Relaxed structures from a DFT study of these cases:
- a regular C-C bond with added S near the interface of SiO2 on the polar faces of 4H-SiC (model 4)
- a regular C-C bond near the interface of SiO2 on the polar faces of 4H-SiC (model 4)

They can include metastable forms and reference structures, such as a clean host or a free molecule. Learned potentials proposed many of the starting structures, and made any amorphous part.

A periodic cell (C92H8O62SSi118, charge +1, net moment 1 μB), relaxed in r2SCAN:
281
Lattice="11.0972 0 0 -0.4268 11.089 0 -0.2095 -0.4619 25.8273" pbc="T T T"
C 10.212 9.207 0.55
C 8.885 4.112 0.645
C 1.645 0.385 0.703
C 9.737 1.116 0.712
C 6.713 1.912 0.684
C 0.762 3.322 0.704
C 7.176 9.957 0.68
C 4.181 10.659 0.735
C 3.768 2.568 0.822
C 5.92 4.708 0.803
C 2.946 5.526 0.771
C -0.046 6.271 0.754
C 8.044 7.026 0.787
C 5.069 7.729 0.82
C 2.183 8.553 0.754
Si 6.313 0.149 1.251
Si 0.35 1.602 1.335
Si 8.45 2.365 1.294
Si 2.476 3.81 1.347
Si 10.593 4.561 1.335
Si 1.677 6.782 1.295
Si 9.768 7.515 1.302
Si 0.801 9.742 1.303
Si 8.92 10.454 1.253
Si 3.346 0.835 1.368
Si 7.627 5.299 1.367
Si 4.642 6.001 1.357
Si 6.767 8.233 1.378
Si 5.442 3.05 1.51
Si 3.84 8.967 1.508
C 6.348 0.122 3.191
C 0.362 1.592 3.227
C 8.469 2.342 3.208
C 2.488 3.806 3.248
C 10.601 4.551 3.231
C 1.66 6.783 3.212
C 9.763 7.517 3.212
C 0.794 9.718 3.208
C 8.911 10.455 3.178
C 3.353 0.839 3.259
C 5.475 3.053 3.344
C 7.623 5.288 3.258
C 4.654 6.011 3.258
C 6.774 8.25 3.262
C 3.808 8.979 3.342
Si 9.749 1.097 3.835
Si -0.054 6.283 3.841
Si 10.183 9.231 3.843
Si 7.202 9.979 3.843
Si 1.641 0.355 3.859
Si 6.779 1.826 3.88
Si 3.758 2.566 3.904
Si 0.782 3.316 3.862
Si 8.903 4.054 3.867
Si 5.924 4.79 3.905
Si 2.93 5.534 3.857
Si 8.061 7.017 3.868
Si 5.084 7.735 3.909
Si 2.075 8.49 3.876
Si 4.228 10.719 3.889
C 1.64 0.359 5.749
C 9.746 1.098 5.737
C 0.781 3.314 5.749
C 2.925 5.536 5.745
C -0.063 6.277 5.736
C 10.178 9.237 5.737
C 7.196 9.979 5.743
C 6.775 1.831 5.77
C 3.77 2.571 5.778
C 8.9 4.05 5.757
C 5.921 4.793 5.78
C 8.051 7.014 5.757
C 5.07 7.748 5.782
C 2.067 8.495 5.759
C 4.219 10.718 5.771
Si 8.05 0.603 6.399
Si 5.066 1.345 6.408
Si 2.061 2.087 6.389
Si 10.177 2.817 6.391
Si 7.201 3.556 6.405
Si 4.205 4.301 6.386
Si 1.215 5.04 6.37
Si 9.33 5.776 6.38
Si 6.344 6.516 6.404
Si 3.353 7.258 6.387
Si 0.358 8.002 6.379
Si 8.472 8.743 6.379
Si 5.496 9.481 6.401
Si 2.503 10.222 6.386
Si 10.601 10.96 6.376
C 11.027 -0.121 8.271
C 8.043 0.606 8.299
C 5.064 1.342 8.304
C 2.063 2.097 8.275
C 10.175 2.817 8.297
C 7.198 3.558 8.304
C 4.207 4.296 8.267
C 1.213 5.04 8.257
C 9.32 5.776 8.273
C 6.328 6.517 8.288
C 3.35 7.258 8.275
C 0.354 8.004 8.273
C 8.463 8.744 8.275
C 5.49 9.481 8.301
C 2.501 10.224 8.278
Si 1.642 0.375 8.886
Si 9.742 1.092 8.935
Si 6.767 1.838 8.941
Si 3.775 2.578 8.894
Si 0.783 3.329 8.913
Si 8.907 4.056 8.931
Si 5.906 4.788 8.908
Si 2.924 5.523 8.879
Si -0.067 6.267 8.882
Si 8.033 7.012 8.889
Si 5.051 7.757 8.915
Si 2.07 8.494 8.888
Si 10.168 9.248 8.89
Si 7.196 9.976 8.935
Si 4.204 10.706 8.934
C 2.927 5.507 10.749
C 1.646 0.386 10.756
C 9.732 1.088 10.842
C 6.766 1.839 10.842
C 3.778 2.57 10.77
C 0.78 3.336 10.813
C 8.91 4.06 10.836
C 5.898 4.781 10.794
C -0.063 6.265 10.756
C 8.025 7.011 10.758
C 5.047 7.758 10.809
C 2.068 8.487 10.765
C 10.171 9.252 10.768
C 7.195 9.979 10.84
C 4.202 10.698 10.843
Si 9.749 7.509 11.327
Si 3.348 0.868 11.419
Si 0.349 1.602 11.408
Si 5.457 3.058 11.44
Si 2.509 3.784 11.417
Si 7.601 5.286 11.413
Si 4.612 6.025 11.395
Si 1.653 6.743 11.356
Si 6.763 8.252 11.431
Si 0.796 9.748 11.353
Si 6.338 0.118 11.49
Si 8.47 2.343 11.493
Si 10.612 4.581 11.493
Si 3.746 8.967 11.472
Si 8.9 10.442 11.516
C 9.744 7.506 13.144
C 1.688 6.686 13.2
C 0.835 9.791 13.195
C 3.38 1.003 13.337
C 0.328 1.607 13.264
C 2.614 3.662 13.333
C 7.564 5.275 13.296
C 4.592 6.029 13.268
C 6.771 8.246 13.323
C 6.335 0.121 13.399
C 8.45 2.358 13.417
C 5.307 3.011 13.368
C 3.722 8.96 13.431
C 10.635 4.608 13.493
C 8.908 10.41 13.54
C 3.765 2.535 13.782
Si 8.094 7.018 13.823
Si 1.631 0.406 13.863
Si 5.819 4.793 13.889
Si 2.926 5.464 13.894
Si -0.007 6.474 13.942
Si 5.08 7.711 13.926
Si 1.893 8.419 13.929
Si 10.339 9.099 13.944
Si 9.758 1.1 14.005
Si 6.728 1.859 14.038
Si 0.825 3.278 13.967
Si 8.856 4.112 14.032
Si 4.178 10.719 13.974
Si 7.131 9.937 14.08
C 0.373 8.011 15.155
O 8.425 6.99 15.433
O 1.436 0.433 15.506
O 5.675 4.94 15.528
O 2.827 5.453 15.531
O 5.364 7.53 15.543
O 10.008 1.191 15.639
S 3.774 2.375 15.587
O 0.786 3.027 15.608
O 4.215 10.533 15.605
O 6.944 1.972 15.665
O 8.604 4.365 15.654
O 6.772 9.886 15.712
H 4.443 3.511 15.814
Si 0.417 1.531 16.182
H 0.375 8.072 16.236
Si 8.461 5.763 16.5
Si 5.621 6.253 16.522
Si 5.434 10.198 16.625
Si 2.905 5.541 17.15
Si 6.737 1.864 17.27
O 7.05 6.051 17.308
O 9.793 5.766 17.399
O 6.138 0.405 17.541
O 1.448 6.138 17.542
O 4.315 6.314 17.481
O 5.641 2.973 17.704
O 0.548 1.459 17.763
O 4.91 9.179 17.791
O 3.232 4.167 17.955
O 8.048 1.938 18.229
Si -0.023 6.237 18.247
O -0.355 7.789 18.586
Si 4.5 3.491 18.733
Si 0.243 0.896 19.244
O 10.497 10.404 19.169
Si 4.588 9.633 19.33
O 3.923 -0.265 19.436
O 3.788 2.288 19.484
O 0.059 5.256 19.552
Si -0.015 8.973 19.638
O 10.138 1.813 19.838
Si 8.515 1.965 19.8
O 5.36 4.385 19.784
O 1.587 9.021 19.773
O 5.952 10.066 20.021
O 1.603 0.97 20.116
Si 3.22 0.975 20.185
O 2.265 6.484 20.233
O 4.041 8.387 20.217
O 7.907 3.38 20.362
Si 2.538 8.037 20.638
O 8.001 0.766 20.776
Si 1.101 5.465 20.756
Si 6.449 3.891 20.897
O 8.236 9.253 20.931
O 10.579 8.502 21.106
Si 7.077 10.354 21.101
O 1.831 4.163 21.393
O 5.822 2.576 21.596
O 8.588 6.741 21.735
O 3.66 1.07 21.753
Si 9.152 8.257 21.799
O 6.572 5.111 21.941
O 0.406 6.18 22.033
O 2.151 8.218 22.218
Si 4.581 2.15 22.518
O 6.563 10.074 22.616
Si 7.515 6.106 22.777
O 3.799 3.504 22.946
Si 2.459 4.371 22.894
Si 1.397 7.023 23.035
O 2.623 5.951 23.305
O 6.652 7.375 23.394
O 9.18 8.566 23.407
Si 6.256 8.942 23.737
O 5.207 1.532 23.889
O 8.274 5.189 23.921
O 7.655 2.557 24.044
O 4.648 9.022 23.952
O 2.974 -0.35 24.137
O 1.004 1.428 24.102
O 10.126 3.243 24.091
O 1.481 3.923 24.076
O -0.017 10.055 24.07
O 0.331 7.462 24.177
Si 10.374 8.676 24.507
Si 8.663 3.728 24.58
Si 1.477 -0.001 24.67
Si 0.481 2.842 24.681
Si 6.275 2.274 24.855
Si 3.471 9.62 24.867
O 7.043 9.47 25.059
O 5.741 3.835 25.216
O 2.454 8.324 25.197
H 9.532 0.664 25.44
H 2.773 5.074 25.507
H -0.26 5.793 25.486
H 7.795 6.565 25.524
H 3.625 2.118 25.556
H 4.802 7.273 25.554

A periodic cell (C92H8O62SSi118, charge -2), relaxed in r2SCAN:
281
Lattice="11.0972 0 0 -0.4268 11.089 0 -0.2095 -0.4619 25.8273" pbc="T T T"
C 10.207 9.203 0.546
C 8.875 4.109 0.633
C 1.635 0.383 0.699
C 9.728 1.112 0.705
C 6.701 1.905 0.675
C 0.753 3.32 0.694
C -0.053 6.269 0.748
C 7.167 9.949 0.679
C 4.172 10.653 0.729
C 3.759 2.564 0.812
C 5.912 4.704 0.793
C 2.937 5.524 0.762
C 8.037 7.022 0.776
C 5.063 7.725 0.814
C 2.175 8.549 0.755
Si 6.306 0.142 1.247
Si 8.912 10.448 1.249
Si 0.342 1.599 1.332
Si 8.439 2.362 1.285
Si 2.47 3.807 1.341
Si 10.584 4.558 1.328
Si 4.636 5.995 1.349
Si 1.671 6.777 1.294
Si 9.761 7.51 1.299
Si 0.796 9.737 1.301
Si 3.34 0.831 1.363
Si 7.619 5.293 1.359
Si 6.763 8.226 1.376
Si 5.437 3.045 1.502
Si 3.834 8.961 1.504
C 6.341 0.12 3.184
C 0.356 1.592 3.22
C 8.462 2.341 3.198
C 2.482 3.805 3.239
C 10.594 4.549 3.221
C 7.616 5.286 3.247
C 4.647 6.008 3.25
C 1.655 6.782 3.207
C 9.757 7.516 3.204
C 0.788 9.718 3.202
C 8.905 10.454 3.17
C 3.347 0.839 3.251
C 5.469 3.052 3.334
C 6.768 8.247 3.256
C 3.803 8.978 3.335
Si 9.742 1.098 3.831
Si -0.061 6.283 3.84
Si 10.177 9.231 3.84
Si 7.194 9.978 3.84
Si 1.635 0.355 3.858
Si 6.771 1.826 3.877
Si 3.751 2.566 3.899
Si 0.775 3.318 3.86
Si 8.895 4.055 3.863
Si 5.917 4.79 3.901
Si 2.923 5.533 3.857
Si 8.055 7.015 3.864
Si 5.077 7.734 3.906
Si 2.068 8.491 3.874
Si 4.221 10.719 3.888
C 1.638 0.359 5.741
C 9.743 1.099 5.725
C 0.778 3.316 5.741
C 8.896 4.051 5.747
C 2.922 5.536 5.739
C -0.065 6.277 5.729
C 8.049 7.013 5.747
C 10.175 9.236 5.727
C 7.193 9.979 5.734
C 6.771 1.832 5.762
C 3.767 2.572 5.767
C 5.918 4.793 5.771
C 5.065 7.748 5.772
C 2.064 8.496 5.751
C 4.215 10.719 5.764
Si 8.048 0.605 6.397
Si 5.06 1.348 6.411
Si 2.059 2.09 6.391
Si 10.172 2.82 6.389
Si 7.196 3.558 6.405
Si 4.202 4.301 6.388
Si 1.212 5.041 6.371
Si 9.326 5.777 6.379
Si 6.341 6.519 6.402
Si 3.349 7.26 6.386
Si 0.356 8.003 6.378
Si 8.468 8.744 6.377
Si 5.492 9.481 6.4
Si 2.5 10.223 6.388
Si 10.597 10.962 6.374
C 11.027 -0.12 8.258
C 8.045 0.608 8.285
C 5.06 1.347 8.297
C 2.065 2.101 8.269
C 10.171 2.82 8.284
C 7.195 3.561 8.298
C 4.205 4.296 8.262
C 1.215 5.041 8.252
C 9.321 5.777 8.266
C 6.33 6.52 8.277
C 3.349 7.262 8.264
C 0.355 8.006 8.266
C 8.464 8.745 8.265
C 5.49 9.482 8.291
C 2.502 10.227 8.274
Si 1.643 0.384 8.89
Si 9.745 1.095 8.934
Si 6.764 1.835 8.942
Si 3.775 2.58 8.913
Si 0.783 3.325 8.916
Si 8.904 4.056 8.931
Si 5.9 4.792 8.914
Si 2.93 5.524 8.884
Si -0.063 6.267 8.883
Si 8.033 7.013 8.887
Si 5.051 7.756 8.918
Si 2.074 8.497 8.89
Si 10.17 9.251 8.886
Si 7.196 9.98 8.932
Si 4.21 10.713 8.94
C 1.646 0.396 10.748
C 2.934 5.514 10.742
C 9.732 1.095 10.835
C 6.765 1.839 10.828
C 3.778 2.576 10.784
C 0.779 3.336 10.801
C 8.909 4.064 10.83
C 5.894 4.791 10.787
C -0.056 6.268 10.752
C 8.027 7.011 10.751
C 5.046 7.764 10.807
C 2.073 8.492 10.762
C 10.178 9.257 10.758
C 7.201 9.982 10.828
C 4.21 10.708 10.836
Si 9.755 7.512 11.319
Si 0.355 1.608 11.404
Si 2.504 3.796 11.439
Si 7.594 5.283 11.419
Si 4.612 6.025 11.403
Si 1.665 6.742 11.364
Si 6.766 8.255 11.42
Si 0.806 9.76 11.352
Si 6.343 0.123 11.481
Si 3.351 0.869 11.456
Si 8.463 2.348 11.492
Si 5.467 3.062 11.468
Si 10.619 4.579 11.494
Si 3.752 8.982 11.478
Si 8.906 10.448 11.506
C 9.749 7.514 13.132
C 1.702 6.687 13.207
C 0.846 9.804 13.186
C 0.342 1.615 13.259
C 7.558 5.276 13.3
C 4.591 6.025 13.283
C 6.776 8.253 13.304
C 6.343 0.131 13.391
C 3.398 1.059 13.402
C 8.446 2.368 13.409
C 5.27 3.004 13.404
C 2.65 3.643 13.368
C 3.73 8.979 13.436
C 10.645 4.61 13.485
C 8.917 10.42 13.515
C 3.771 2.571 13.649
Si 8.093 7.021 13.807
Si 1.655 0.424 13.887
Si 5.798 4.763 13.927
Si 2.929 5.44 13.936
Si -0.001 6.479 13.93
Si 5.086 7.715 13.919
Si 1.899 8.43 13.922
Si 10.348 9.114 13.925
Si 9.765 1.116 13.991
Si 6.713 1.878 14.046
Si 0.855 3.283 13.979
Si 8.86 4.12 14.025
Si 4.18 10.756 13.983
Si 7.144 9.947 14.053
C 0.367 8.026 15.142
O 8.434 7.008 15.415
O 1.359 0.383 15.514
O 5.405 7.545 15.528
O 9.989 1.203 15.62
O 0.743 3.028 15.612
O 5.661 4.936 15.556
O 2.815 5.463 15.575
O 4.294 10.542 15.613
O 6.96 1.934 15.671
O 8.619 4.384 15.654
O 6.837 9.872 15.697
Si 0.403 1.533 16.194
H 0.373 8.092 16.221
Si 8.459 5.786 16.486
Si 5.619 6.258 16.514
Si 5.516 10.192 16.621
H 4.085 1.035 16.836
S 3.375 2.156 16.889
Si 2.895 5.62 17.197
Si 6.841 1.853 17.288
O 7.059 6.088 17.299
O 9.793 5.822 17.387
O 1.437 6.304 17.525
O 4.316 6.401 17.456
O 6.256 0.373 17.559
O 0.361 1.451 17.781
O 4.946 9.192 17.791
O 5.896 2.991 17.869
O 8.205 1.839 18.21
O 3.119 4.405 18.213
Si -0.026 6.307 18.228
Si 4.389 3.34 18.54
O -0.41 7.836 18.636
Si 0.213 0.93 19.284
Si 4.591 9.675 19.31
O 10.45 10.437 19.257
O 3.937 -0.215 19.396
O 0.075 5.297 19.514
O 5.27 4.36 19.685
Si -0.042 9.009 19.684
Si 8.532 1.97 19.804
O 3.826 2.401 19.755
O 1.563 9.06 19.802
O 10.157 1.855 19.966
O 5.945 10.082 20.04
O 1.608 0.983 20.1
Si 3.227 1.006 20.19
O 2.273 6.525 20.241
O 4.026 8.443 20.213
O 7.85 3.366 20.302
Si 2.533 8.073 20.64
Si 1.117 5.483 20.718
O 8.018 0.764 20.795
Si 6.351 3.894 20.765
O 8.213 9.232 20.946
Si 7.077 10.363 21.108
O 10.575 8.529 21.161
O 1.803 4.171 21.376
O 5.827 2.605 21.623
O 8.597 6.728 21.738
O 3.668 0.977 21.782
O 6.543 5.125 21.834
Si 9.138 8.249 21.817
O 0.408 6.192 22.002
O 2.157 8.229 22.231
Si 4.568 2.126 22.48
O 6.562 10.075 22.627
Si 7.473 6.074 22.715
O 3.745 3.452 22.946
Si 2.437 4.357 22.87
Si 1.393 7.019 23.014
O 2.612 5.938 23.291
O 6.63 7.36 23.354
O 9.159 8.554 23.427
Si 6.247 8.925 23.725
O 5.189 1.521 23.877
O 8.215 5.155 23.881
O 4.638 9.015 23.945
O 2.959 -0.36 24.14
O 0.991 1.425 24.1
O 7.65 2.52 24.05
O 10.106 3.235 24.084
O 1.445 3.933 24.057
O -0.032 10.053 24.07
O 0.325 7.458 24.161
Si 10.368 8.668 24.508
Si 8.636 3.715 24.564
Si 1.464 -0.004 24.67
Si 0.464 2.842 24.672
Si 6.253 2.259 24.839
Si 3.462 9.612 24.863
O 7.032 9.435 25.055
O 5.731 3.824 25.203
O 2.45 8.314 25.194
H 9.525 0.66 25.433
H 3.617 2.114 25.546
H 2.761 5.073 25.498
H -0.264 5.791 25.481
H 7.787 6.562 25.512
H 4.799 7.271 25.549

A periodic cell (C92H8O62SSi118, charge -1, net moment 1 μB), relaxed in r2SCAN:
281
Lattice="11.0972 0 0 -0.4268 11.089 0 -0.2095 -0.4619 25.8273" pbc="T T T"
C 10.207 9.202 0.55
C 8.875 4.11 0.636
C 1.635 0.383 0.703
C 9.728 1.112 0.71
C 6.7 1.905 0.679
C 0.752 3.32 0.698
C 7.166 9.949 0.68
C 4.171 10.654 0.734
C 3.759 2.564 0.819
C 5.912 4.703 0.798
C 2.937 5.524 0.767
C -0.053 6.269 0.753
C 8.037 7.021 0.781
C 5.063 7.725 0.819
C 2.174 8.55 0.759
Si 6.306 0.141 1.246
Si 8.911 10.447 1.248
Si 0.342 1.599 1.333
Si 8.439 2.362 1.286
Si 2.469 3.807 1.343
Si 10.583 4.558 1.329
Si 1.671 6.778 1.295
Si 9.76 7.51 1.3
Si 0.795 9.737 1.302
Si 3.34 0.831 1.365
Si 7.619 5.293 1.361
Si 4.636 5.995 1.351
Si 6.762 8.227 1.377
Si 5.437 3.045 1.504
Si 3.833 8.961 1.506
C 6.342 0.12 3.189
C 0.355 1.591 3.224
C 8.462 2.341 3.203
C 2.482 3.805 3.245
C 10.594 4.55 3.226
C 1.654 6.782 3.212
C 9.756 7.516 3.21
C 0.788 9.718 3.208
C 8.904 10.454 3.175
C 3.347 0.839 3.257
C 5.469 3.052 3.34
C 7.616 5.286 3.253
C 4.647 6.009 3.255
C 6.768 8.247 3.261
C 3.803 8.978 3.34
Si 9.742 1.097 3.832
Si -0.061 6.283 3.839
Si 10.176 9.232 3.841
Si 7.195 9.978 3.84
Si 1.634 0.355 3.858
Si 6.772 1.826 3.877
Si 3.751 2.566 3.901
Si 0.775 3.318 3.86
Si 8.895 4.054 3.864
Si 5.917 4.791 3.902
Si 2.924 5.534 3.856
Si 8.054 7.016 3.866
Si 5.077 7.734 3.907
Si 2.068 8.491 3.875
Si 4.221 10.719 3.887
C 1.638 0.36 5.747
C 9.743 1.099 5.732
C 0.778 3.316 5.746
C 2.922 5.537 5.744
C -0.065 6.278 5.733
C 10.175 9.237 5.734
C 7.192 9.98 5.74
C 6.771 1.833 5.766
C 3.767 2.572 5.775
C 8.897 4.051 5.753
C 5.918 4.794 5.777
C 8.048 7.014 5.754
C 5.067 7.748 5.779
C 2.064 8.496 5.756
C 4.215 10.719 5.769
Si 8.047 0.606 6.397
Si 5.062 1.347 6.409
Si 2.058 2.09 6.389
Si 10.173 2.82 6.39
Si 7.197 3.559 6.405
Si 4.202 4.302 6.387
Si 1.212 5.042 6.37
Si 9.326 5.778 6.38
Si 6.34 6.518 6.404
Si 3.35 7.26 6.387
Si 0.355 8.003 6.378
Si 8.468 8.745 6.377
Si 5.492 9.482 6.4
Si 2.5 10.224 6.386
Si 10.598 10.963 6.375
C 11.028 -0.117 8.268
C 8.044 0.609 8.294
C 5.063 1.346 8.302
C 2.063 2.101 8.274
C 10.174 2.821 8.293
C 7.197 3.562 8.302
C 4.207 4.299 8.267
C 1.214 5.043 8.255
C 9.321 5.778 8.271
C 6.328 6.519 8.286
C 3.349 7.26 8.272
C 0.355 8.006 8.27
C 8.464 8.746 8.271
C 5.489 9.484 8.3
C 2.501 10.227 8.277
Si 1.645 0.379 8.889
Si 9.743 1.096 8.935
Si 6.768 1.84 8.942
Si 3.776 2.58 8.902
Si 0.783 3.332 8.915
Si 8.907 4.059 8.933
Si 5.905 4.79 8.913
Si 2.926 5.525 8.883
Si -0.064 6.269 8.884
Si 8.034 7.013 8.889
Si 5.051 7.758 8.919
Si 2.072 8.496 8.891
Si 10.171 9.251 8.889
Si 7.198 9.979 8.933
Si 4.205 10.71 8.938
C 2.93 5.514 10.748
C 1.65 0.393 10.755
C 9.735 1.096 10.838
C 6.768 1.844 10.837
C 3.779 2.576 10.774
C 0.781 3.342 10.808
C 8.91 4.066 10.834
C 5.897 4.788 10.795
C -0.058 6.27 10.754
C 8.028 7.013 10.755
C 5.047 7.762 10.811
C 2.072 8.492 10.764
C 10.176 9.258 10.762
C 7.199 9.985 10.832
C 4.205 10.705 10.843
Si 9.754 7.514 11.324
Si 3.353 0.874 11.44
Si 0.355 1.609 11.41
Si 2.509 3.793 11.427
Si 7.599 5.288 11.421
Si 4.612 6.026 11.409
Si 1.66 6.746 11.364
Si 6.768 8.257 11.425
Si 0.802 9.755 11.353
Si 6.344 0.123 11.489
Si 8.471 2.349 11.495
Si 5.463 3.062 11.454
Si 10.615 4.585 11.496
Si 3.75 8.975 11.478
Si 8.907 10.449 11.512
C 9.748 7.515 13.137
C 1.698 6.687 13.208
C 0.847 9.805 13.188
C 0.337 1.615 13.259
C 7.557 5.277 13.302
C 4.59 6.032 13.283
C 6.778 8.255 13.307
C 6.346 0.128 13.392
C 3.396 1.049 13.385
C 8.448 2.368 13.412
C 5.278 3.008 13.394
C 2.641 3.651 13.354
C 3.728 8.978 13.436
C 10.644 4.613 13.488
C 8.919 10.421 13.522
C 3.769 2.572 13.628
Si 8.094 7.022 13.814
Si 1.643 0.425 13.883
Si 5.798 4.778 13.927
Si 2.931 5.454 13.937
Si -0.004 6.483 13.938
Si 5.088 7.719 13.924
Si 1.898 8.428 13.926
Si 10.347 9.114 13.931
Si 9.765 1.115 14.004
Si 6.721 1.868 14.048
Si 0.841 3.28 13.978
Si 8.859 4.121 14.032
Si 4.19 10.748 13.984
Si 7.148 9.945 14.063
C 0.37 8.028 15.145
O 8.433 7.004 15.42
O 1.372 0.386 15.508
O 5.408 7.546 15.527
O 10.005 1.204 15.627
O 0.744 3.033 15.606
O 5.66 4.939 15.551
O 2.8 5.456 15.568
O 4.286 10.529 15.609
O 6.967 1.939 15.664
O 8.611 4.382 15.655
O 6.832 9.879 15.701
Si 0.422 1.537 16.201
H 0.374 8.095 16.225
Si 8.456 5.784 16.495
Si 5.616 6.26 16.518
Si 5.508 10.194 16.628
S 3.439 2.223 16.734
H 4.072 1.054 16.776
Si 2.882 5.623 17.196
Si 6.842 1.858 17.286
O 7.053 6.086 17.301
O 9.791 5.813 17.388
O 4.304 6.405 17.443
O 6.227 0.39 17.548
O 1.426 6.302 17.519
O 0.409 1.453 17.784
O 4.954 9.187 17.793
O 5.916 3.019 17.852
O 8.204 1.825 18.202
O 3.118 4.401 18.196
Si -0.032 6.301 18.238
Si 4.405 3.359 18.513
O -0.419 7.83 18.637
O 10.456 10.433 19.245
Si 0.22 0.925 19.285
Si 4.589 9.661 19.316
O 3.921 -0.242 19.388
O 0.075 5.286 19.515
O 3.825 2.352 19.65
O 5.256 4.354 19.682
Si -0.043 9.004 19.683
Si 8.531 1.965 19.799
O 1.562 9.044 19.796
O 10.158 1.853 19.949
O 5.937 10.09 20.043
O 1.609 0.976 20.108
Si 3.229 0.992 20.177
O 2.271 6.512 20.237
O 4.028 8.424 20.21
O 7.844 3.364 20.283
Si 2.532 8.06 20.639
Si 1.115 5.473 20.722
O 8.02 0.763 20.792
Si 6.349 3.894 20.757
O 8.208 9.23 20.944
Si 7.074 10.363 21.11
O 10.572 8.531 21.161
O 1.805 4.163 21.38
O 5.821 2.603 21.605
O 8.595 6.728 21.737
O 3.673 0.997 21.762
O 6.544 5.124 21.824
Si 9.135 8.249 21.816
O 0.405 6.186 22.002
O 2.155 8.223 22.227
Si 4.574 2.131 22.481
O 6.561 10.076 22.629
Si 7.47 6.074 22.712
O 3.754 3.458 22.946
Si 2.44 4.356 22.873
Si 1.39 7.015 23.014
O 2.61 5.937 23.293
O 6.626 7.359 23.352
O 9.157 8.554 23.427
Si 6.246 8.924 23.725
O 5.193 1.523 23.875
O 8.208 5.155 23.881
O 4.637 9.015 23.949
O 2.96 -0.356 24.142
O 0.984 1.423 24.104
O 7.651 2.52 24.054
O 10.108 3.244 24.087
O 1.455 3.926 24.065
O -0.03 10.049 24.073
O 0.324 7.455 24.163
Si 10.367 8.665 24.507
Si 8.636 3.719 24.563
Si 1.463 -0.005 24.671
Si 0.464 2.843 24.674
Si 6.255 2.259 24.841
Si 3.461 9.613 24.865
O 7.033 9.431 25.057
O 5.73 3.823 25.209
O 2.448 8.317 25.199
H 9.524 0.661 25.437
H 2.76 5.072 25.503
H -0.265 5.793 25.485
H 7.787 6.56 25.517
H 3.617 2.114 25.552
H 4.798 7.272 25.554
